{"formula": "the reaction CH3CH(CH3)OH* → CH3CH(CH2)OH* + H* on Mo(110) precovered with 5.3 I per nm²", "case": "1.12 nm² cell", "xc": "RPBE//rev-vdW-DF2", "remark": "the barrier may be too high, as the path starts above the reactants' lowest state; the reactant is unbound in this method, so this means little", "transition-state energy relative to the adsorbed reactant [eV]": 1.49}
{"formula": "reaction Rh(C2H4)2(acac)* → Rh(C2H4)(acac)* + C2H4* on Rh(211) precovered with 5.6 CH3 per nm²", "case": "1.78 nm² cell, acac: acetylacetonate", "xc": "optB88-vdW//rev-vdW-DF2", "remark": "the same calculation in rev-vdW-DF2 missed its lab check on clean surfaces' barriers; DFT didn't follow the whole path", "transition-state energy relative to the adsorbed reactant [eV]": 0.31, "ETS − E(gas-phase reactant) [eV]": -0.75}
{"formula": "the reaction Ru(acac)2(CO)2* → Ru(acac)(CO)2* + acac* on Ru(10-15) precovered with 5.9 Al per nm²", "case": "1.69 nm² cell, acac: acetylacetonate", "xc": "RPBE//rev-vdW-DF2", "remark": "the barrier may be too high, as the path starts above the reactants' lowest state; an earlier saddle may be higher", "transition-state energy relative to the adsorbed reactant [eV]": 0.58, "ETS − E(gas-phase reactant) [eV]": -0.84}
{"formula": "RuCl2(CO)3* → RuCl2(CO)2* + CO* on H-precovered, Al-terminated RuAl(100) (13.0 H/nm²)", "case": "slab area 1.07 × 10⁻¹⁴ cm² per cell", "xc": "r2SCAN+rVV10//rev-vdW-DF2", "remark": "the same calculation in rev-vdW-DF2 missed its lab check on clean surfaces' barriers; the layer rearranges into a higher form than its reference, and a lower one may exist; it may split as it lands; the barrier may be too high, as the path starts above the reactants' lowest state", "transition-state energy relative to the adsorbed reactant [eV]": 0.79}